First-principles data

- clean ruthenium (0001) surface, imidazole adsorbed, 1.01 nm² cell: transition-state theory on rev-vdW-DF2//r2SCAN+rVV10 (remark: this method missed its lab check on desorption) Arrhenius activation energy of molecular desorption (250 °C) 1.67 eV, log10 of the rate constant of molecular desorption in s⁻¹ (150 °C) -1.3, log10 of the rate constant of molecular desorption in s⁻¹ (250 °C) 2.6, log10 of the rate constant of molecular desorption in s⁻¹ (350 °C) 5.1, log10 of the rate constant of molecular desorption in s⁻¹ (450 °C) 6.9
- clean tungsten (110) surface, HfCl4 adsorbed on a full inhibitor layer of phenylphosphonic acid (bound by PhPO3H2 → PC6H6O3* + ½ H2; 2.0 per nm²), 1.48 nm² cell: transition-state theory on optB88-vdW//r2SCAN+rVV10 (remark: not checked against measurements; with estimated vibrations) Arrhenius activation energy of molecular desorption (250 °C) 1.27 eV, log10 of the rate constant of molecular desorption in s⁻¹ (150 °C) 3.2, log10 of the rate constant of molecular desorption in s⁻¹ (250 °C) 6.1, log10 of the rate constant of molecular desorption in s⁻¹ (350 °C) 8.0
- amorphous HfO2 with a surface F density of 6.7 nm⁻², MoCl5 adsorbed, 1.19 nm² cell: transition-state theory on optB88-vdW//r2SCAN+rVV10 (remark: not checked against measurements; one patch of a glass that a learned potential made; the slab has a lower form) Arrhenius activation energy of molecular desorption (250 °C) 1.50 eV, log10 of the rate constant of molecular desorption in s⁻¹ (150 °C) -0.1, log10 of the rate constant of molecular desorption in s⁻¹ (250 °C) 3.4, log10 of the rate constant of molecular desorption in s⁻¹ (350 °C) 5.7, log10 of the rate constant of molecular desorption in s⁻¹ (450 °C) 7.3
- bare TiN(100), iodoethane adsorbed, 1.16 nm² cell: transition-state theory on r2SCAN+rVV10 (remark: not checked against measurements) Arrhenius activation energy of molecular desorption (250 °C) 0.61 eV, log10 of the prefactor of molecular desorption in s⁻¹ (250 °C) 16.2, log10 of the rate constant of molecular desorption in s⁻¹ (150 °C) 8.9, log10 of the rate constant of molecular desorption in s⁻¹ (250 °C) 10.3, log10 of the rate constant of molecular desorption in s⁻¹ (350 °C) 11.2, log10 of the rate constant of molecular desorption in s⁻¹ (450 °C) 11.9
- a-SiO2 with an OH site density of 4.1 sites/nm², bis(cyclopentadienyl)nickel adsorbed on a full inhibitor layer of (dimethylamino)trimethylsilane (bound by SiMe3(NMe2) + H* → SiC3H9* + C2H7N; 2.8 per nm²), 1.45 nm² cell: transition-state theory on optB88-vdW//r2SCAN+rVV10 (remark: not checked against measurements; one patch of a glass that a learned potential made; the slab has a lower form; with estimated vibrations) Arrhenius activation energy of molecular desorption (250 °C) 0.63 eV, log10 of the rate constant of molecular desorption in s⁻¹ (150 °C) 8.6, log10 of the rate constant of molecular desorption in s⁻¹ (250 °C) 10.1, log10 of the rate constant of molecular desorption in s⁻¹ (350 °C) 11.1
- clean copper (111) surface, RuO4 adsorbed on a full inhibitor layer of 1-octanethiol (bound by OctSH → C8H17S* + ½ H2; 6.1 per nm²), less one molecule per cell,, 1.48 nm² cell: transition-state theory on r2SCAN+rVV10 (remark: not checked against measurements; with estimated vibrations) Arrhenius activation energy of molecular desorption (250 °C) 3.17 eV, log10 of the prefactor of molecular desorption in s⁻¹ (250 °C) 17.0, log10 of the rate constant of molecular desorption in s⁻¹ (150 °C) -20.7, log10 of the rate constant of molecular desorption in s⁻¹ (250 °C) -13.5, log10 of the rate constant of molecular desorption in s⁻¹ (350 °C) -8.6
- a-Al2O3 with an OH site density of 7.2 sites/nm², bis(acetylacetonato)dioxomolybdenum adsorbed on a full inhibitor layer of aniline (bound by aniline + OH* → C6H6N* + H2O; 4.5 per nm²), less one molecule per cell,, 1.11 nm² cell: transition-state theory on r2SCAN+rVV10 (remark: not checked against measurements; crowded by its periodic images; one patch of a glass that a learned potential made; the slab has a lower form; with estimated vibrations) Arrhenius activation energy of molecular desorption (250 °C) 0.75 eV, log10 of the prefactor of molecular desorption in s⁻¹ (250 °C) 18.6, log10 of the rate constant of molecular desorption in s⁻¹ (150 °C) 9.7, log10 of the rate constant of molecular desorption in s⁻¹ (250 °C) 11.4, log10 of the rate constant of molecular desorption in s⁻¹ (350 °C) 12.5
- clean molybdenum (110) surface, MoO2Cl2 adsorbed on a full inhibitor layer of benzoic acid (bound by PhCOOH → C7H5O2* + ½ H2; 2.0 per nm²), less one molecule per cell,, 1.54 nm² cell: transition-state theory on r2SCAN+rVV10 (remark: not checked against measurements; with estimated vibrations) Arrhenius activation energy of molecular desorption (400 °C) 5.56 eV, log10 of the prefactor of molecular desorption in s⁻¹ (400 °C) 18.2, log10 of the rate constant of molecular desorption in s⁻¹ (250 °C) -35.4, log10 of the rate constant of molecular desorption in s⁻¹ (400 °C) -23.4, log10 of the rate constant of molecular desorption in s⁻¹ (550 °C) -15.9
- amorphous Si3N4 with 4.3 NH2 and 4.3 NH per nm², bis(cyclopentadienyl)dihydridomolybdenum adsorbed on a full inhibitor layer of acetic acid (bound by AcOH + NH2* → C2H3O2* + NH3; 4.3 per nm²), less one molecule per cell,, 1.16 nm² cell: transition-state theory on ωB97M-V//r2SCAN+rVV10 (remark: not checked against measurements; one patch of a glass that a learned potential made; the slab has a lower form; with estimated vibrations) Arrhenius activation energy of molecular desorption (250 °C) 0.90 eV, log10 of the rate constant of molecular desorption in s⁻¹ (150 °C) 6.3, log10 of the rate constant of molecular desorption in s⁻¹ (250 °C) 8.4, log10 of the rate constant of molecular desorption in s⁻¹ (350 °C) 9.8